First-principles data

## free-standing (010) slab of polar orthorhombic (Pca21) ZrO2 with 6 cation layers, polar along c, each face carrying 2 NH3 per 27 Å² surface cell
r2SCAN+rVV10 results
remark: not checked against measurements; the lowest empty level may be a vacuum state; sensitive to the arrangement of H; the k-mesh can miss a band edge
electron affinity averaged over both surfaces: 0.45 eV
computed band gap (counting any surface states): 4.14 eV

## hydroxylated hexagonal La2O3(0001), with 10.0 OH per nm², C atom (in C7H12NOZr; bonded to H, 2 C and Zr; one of 5 alike) of the adsorbed product of the step O-Zr(C5H5)(NMe2)2* + H2O → O-Zr(C5H5)(NMe2)(OH)* + HNMe2 (earlier: ZrCp(NMe2)3 binds at O-H and loses NMe2 as HNMe2), coverage 0.83 per nm²
r2SCAN+rVV10 results
remark: one of several forms of this termination; the surface is metastable, as it has a lower form; the product may have lower forms
C-H bond distance: 1.08 Å
bond length d(C-C): 1.41 Å
C-Zr bond distance: 2.67 Å
vertical distance above the highest heavy atom of the adsorbate-free surface: 3.8 Å

## zinc-blende gallium phosphide, P-on-Ga antisite, charge +1, spin 1/2, about C3v symmetry, nucleus: Ga with 4 P at 2.34 to 2.36 Å, 2.34 Å from the atom with the most spin, mean of 3 alike
HSE results
remark: the isotropic part lacks core polarization
gallium-69 contact hyperfine constant: -33.1 MHz
⁶⁹Ga anisotropic hyperfine parameter b (A∥ = a + 2b): 1.64 MHz

## hexagonal YMg2Cu9 [P63/mmc, #194], geometry optimized at the r²SCAN level
r2SCAN + SOC + Boltzmann transport with a constant mean free path results
remark: the same calculation in r2SCAN missed its lab check; so anisotropic that a polycrystal's value can lie far from the mean
ordinary RH (B ∥ a, B → 0, 295 K): 2.31 ×10⁻¹⁰ m³/C
ordinary weak-field Hall coefficient at 295 K with the field along the c axis (negative for electron-like carriers): -2.22 ×10⁻¹⁰ m³/C
ordinary RH at 295 K (low-field limit, directional average, negative if electron-like): 0.796 ×10⁻¹⁰ m³/C

## threefold-coordinated Si atom (C_3≡Si•) near the interface of SiO2 on polar 4H-SiC faces, 0.8 Å into the 4H-SiC from interface 1, the Si face, (0001), of 4H-SiC against SiO2, total charge 0, reaction: Si• + H2 → Si-H + H
r2SCAN+rVV10 results
remark: one path at one site in one model; the same calculation in HSE06 missed its lab check
reaction energy from isolated reactants to isolated products: 1.00 eV

## hydroxylated m-HfO2(-111) (terminal OH: 2.3 per nm², bridging OH: 2.3 per nm²), ordered monolayer of the silanetriol C18H40O3Si (O-H* + R-Si(OH)3 → O-Si(OH)2R* + H2O, R = octadecyl), 4.58 molecules/nm², 2 per cell
rev-vdW-DF2 results
remark: not checked against measurements; the silanes aren't cross-linked
monolayer formation energy per molecule from the uncoated substrate and the vapor (negative values favorable): -2.41 eV
areal reaction energy ΔE/A (uncoated surface and gas as reference, ΔE < 0 favorable): -11.1 eV/nm²

## α-cristobalite SiO2(101) with 4.9 single silanols per nm², reaction O-H* + CrO2Cl2 → O-CrO2Cl* + HCl (first ligand exchange), 1.63 nm² cell
transition-state theory on RPBE//r2SCAN+rVV10 results
remark: r2SCAN+rVV10 missed its lab check on barriers
log10 of the gas-surface reaction rate in s⁻¹ per free site at a reactant gas pressure of 1 Torr and 100 °C: -14.1
log10 of the gas-surface reaction rate in s⁻¹ per free site at a reactant gas pressure of 1 Torr and 200 °C: -11.1
log10 of the gas-surface reaction rate in s⁻¹ per free site at a reactant gas pressure of 1 Torr and 300 °C: -9.1
log10 of the gas-surface reaction rate in s⁻¹ per free site at a reactant gas pressure of 1 Torr and 400 °C: -7.7

## amorphous In-Ga-Zn oxide (In:Ga:Zn = 2:1:3), Ga atom (neighbours O at 1.81, 1.83, 1.88 and 1.98 Å; nearest metal In at 2.99 Å; 2.44 Å from the defect) at interstitial H (charge +1; as a hydroxyl; nearest metals Ga at 2.4 Å, Zn at 2.6 Å, Zn at 2.7 Å, In at 2.7 Å and Ga at 3.0 Å)
r²SCAN results
remark: not checked against measurements; a learned potential made the glass; without the cell's charged background, about 0.2 eV higher per unit of positive charge; with the core hole its sign may differ
initial-state ΔBE(Ga 1s) vs. the Ga mean in the defect-free film: 0.21 eV
initial-state gallium 1s core-electron binding energy minus that of the same atom without the defect: 0.32 eV

## cyclo[CH2CH2CH2CH2CH2]/Mo5Si3(110) adsorption system (Si-terminated surface)
detailed balance with unit sticking on rev-vdW-DF2 results
remark: this method missed its lab check on binding energies
log10(k_des/s⁻¹) at 200 °C: 11.3
log10(k_des/s⁻¹) at 300 °C: 12.0
log10(k_des/s⁻¹) at 400 °C: 12.4

## aqueous etch step in which HF breaks the Si-O bond of the Sn-silicate cluster Si(OH)3-OSn(OH)3, explicit solvation by 3 further H2O, 1 mol dm⁻³ etchant, by an associative mechanism
ωB97M-V/C-PCM//B3LYP-D4 results
remark: this method missed its lab check; includes the metal's uptake of water; the metal may hold too few waters; forms with a further bridge, which can be much lower, were left out
free energy of the product complex with respect to the isolated reactants at 25 °C: -48.0 kJ/mol

## the gas-phase dissociative ionization e⁻ + Mo(C2Me2)(CO)5 → Mo(C2Me2)(CO)4⁺ + CO + 2 e⁻, C2Me2: 2-butyne
B2GP-PLYP-D3(BJ)//ωB97X-D3(BJ) results
remark: not checked against measurements
thermochemical threshold at 0 K: 8.44 eV

## hydrolytic cleavage of the titanium–oxygen bond of the TiO2 model compound TiF3-OTi(OH)3 by H2O in an aqueous medium, microsolvated by 3 additional waters, hydrolysis in pure water
B3LYP-D4/C-PCM results
remark: this method missed its lab check; the metal has fewer neighbors than in many solids, so may react far more easily than its film; the metal may hold too few waters; ωB97M-V's barriers on metals are below measured ones; forms with a further bridge, which can be much lower, were left out
ΔG at 25 °C from the lower to the upper of the two points defining the ωB97M-V barrier: 44.1 kJ/mol

## zinc-blende gallium antimonide [F-43m, #216]
r²SCAN results
upper edge of the phonon spectrum (216-site supercell, LO-TO splitting neglected): 232 1/cm

## 4H-silicon carbide [P63mc, #186], Au at the Si position, 4H polytype, charge 0, spin 3/2, on the hexagonal site of Si, about C3v symmetry, nucleus: Au with 4 C at 2.12 to 2.13 Å, part of the defect and with the most spin
HSE results
remark: transition-metal guests' couplings missed their lab check; the orbital term is left out, and may be large
isotropic HFCC of gold-197: -76.0 MHz
¹⁹⁷Au anisotropic hyperfine coupling b (A∥ = a + 2b): -0.13 MHz

## reactant complex of the gas-phase oxygen transfer Rh(MeCp) + N2O → RhO(MeCp) + N2, S = 1
PBE0-D3(BJ)//ωB97X-D3(BJ) results
remark: not checked against measurements
enthalpy relative to the separated reactants at 298 K: -83.4 kJ/mol

## alpha-alumina, Zn–Zn defect pair (Zn_Al–Zn_Al), charge 0, spin 1, about Ci symmetry, nucleus: Zn with 6 O at 1.91 to 2.16 Å, part of the defect, 1.98 Å from the atom with the most spin, mean of 2 alike
DD-PBE0 on HSE06 geometries results
remark: HSE06, which gave the structure, may spread the hole too far; the isotropic part lacks core polarization
a_iso(⁶⁷Zn): -26.3 MHz
b(⁶⁷Zn) (hyperfine convention A∥ = a + 2b): 2.03 MHz

## 4-cation-layer CeO2(100) slab (fluorite, Fm-3m) in vacuum, clean surface
r2SCAN+rVV10 results
remark: not checked against measurements; the k-mesh can miss a band edge
ionisation energy (mean of both faces): 7.12 eV
electron affinity averaged over both surfaces: 5.24 eV
computed band gap (counting any surface states): 1.89 eV

## tetragonal iridium oxide (IrO2) [P42/mnm, #136], Cr diffusion by exchange with a vacancy, occupying the Ir lattice site, associated with a missing Ir atom
optB86b-vdW on r2SCAN geometries results
remark: the same calculation in r2SCAN missed its lab check
activation energy for diffusion with a frozen-in vacancy concentration: 4.22 eV

## bare Si(111) reconstructed 2×2 with adatoms and rest atoms, Si atom (in ClH2Si; bonded to 2 H and Cl, and to Si of the surface) of reacted SiH2Cl2 (split into ClH2Si (on Si) and Cl (on Si)), surface coverage 0.65 nm⁻²
r2SCAN ΔSCF on r2SCAN+rVV10 geometries results
remark: its lab check passed, but had no case like this; the real surface's full reconstruction is left out; other products may be lower
Si 2p3/2 BE (vs. E_vac of the adsorbate-free surface, one-point calibration to experiment): 105.79 eV
ΔBE(Si 2p3/2) vs. the substrate peak: 1.71 eV
initial-state contribution to the Si 2p3/2 core-level shift relative to the substrate peak: 0.63 eV
final-state contribution to the Si 2p3/2 core-level shift relative to the substrate peak: 1.08 eV

## dissociation of adsorbed Si2Cl6 into adsorbed SiCl2SiCl3 and Cl on the Br-covered, Si-terminated TaSi2(10-12) surface (6.5 Br nm⁻²), simulation cell of 1.53 nm² in the surface plane
harmonic transition-state theory on r2SCAN+rVV10//rev-vdW-DF2 results
remark: the same calculation in rev-vdW-DF2 missed its lab check on clean surfaces' barriers; the barrier may be too high, as the path starts above the reactants' lowest state; the layer rearranges into a higher form than its reference, and a lower one may exist; DFT didn't follow the whole path; may be too fast, as any rise to the separated fragments isn't counted
log10 of the forward rate coefficient in s⁻¹ at 200 °C: -15.0
log10 of the forward rate coefficient in s⁻¹ at 300 °C: -10.3
log10 of the forward rate coefficient in s⁻¹ at 400 °C: -7.0
log10 of the reactive sticking coefficient at 300 °C, neglecting site blocking by the layer: -23.6

## cubic diamond (carbon), N–vacancy defect pair (N_C–V_C), N↑ − N↓ equivalent to 1 μB at q = 0 and 2 μB at q = -1
r²SCAN results
remark: may be a broken-symmetry spin state
ΔQ (0/-1): 0.33 amu^½ Å
largest atom displacement on changing charge state, 0/-1: 0.05 Å

## amorphous In-Ga-Zn oxide (In:Ga:Zn = 5:1:6), H atom (neighbours Zn at 1.58 Å (which has 3 O), In at 2.00 Å (4 O); nearest O at 2.45 and 2.76 Å) at an O vacancy holding one H (charge 0; as H on metal; the missing O was bonded to 2 In and 2 Zn; nearest metals In at 1.7 Å, In at 2.1 Å, Zn at 2.5 Å, Zn at 2.7 Å and Zn at 2.9 Å)
r²SCAN results
remark: not checked against measurements; a learned potential made the glass; it may ionize in a larger cell; this form is never the stable one in HSE06
¹H isotropic hyperfine parameter a: 69.8 MHz
¹H A-tensor principal value (smallest by absolute value): 65.7 MHz
principal value of A(¹H) with the second-largest magnitude: 66.0 MHz
¹H hyperfine coupling tensor principal component (largest in magnitude): 77.8 MHz

## reaction Mo(N(CH3)2)4* → Mo(N(CH3)2)3* + N(CH3)2* on Si-terminated tetragonal MoSi2(112) precovered with 19.4 Mo per nm², simulation cell of 1.65 nm² in the surface plane
optB88-vdW//rev-vdW-DF2 results
remark: the same calculation in rev-vdW-DF2 missed its lab check on clean surfaces' barriers
ETS − EIS, with the adsorbed reactant as initial state: 0.23 eV
Ea,app (from the gas-phase reactant): -4.95 eV

## aqueous cleavage of the Si-Ge bond of SiH2-Ge on an edge of a ten-atom cage cut from silicon and capped with H, as on a (100) face, with Si elsewhere (a cluster model of SiGe) by water, direct pathway with no adduct intermediate, in pure water, 3 extra water molecules treated explicitly
PBE0-D3(BJ)/SMD//B3LYP-D4 results
remark: this method missed its lab check
Gibbs energy change ΔG for forming the prereaction complex from the separated reactants at 25 °C: 17.0 kJ/mol
Gibbs energy of the first transition state relative to the separated reactants (Si-O forms, Si-Ge breaks and 2 H transfers, 25 °C): 94.4 kJ/mol
ΔG of the intermediate vs. separated reactants (bond broken, new group bound to the center, 25 °C): 84.3 kJ/mol
Gibbs free energy of TS2 (2 H transfers) relative to the separated reactants at 25 °C: 90.3 kJ/mol
free energy of the product complex with respect to the isolated reactants at 25 °C: 3.6 kJ/mol